First-principles data

A (010) slab of monoclinic ZnCdMg2Se4 [Cm] (film thickness 10.4 Å) was studied in PBEsol, where its electron affinity equals 3.91 eV.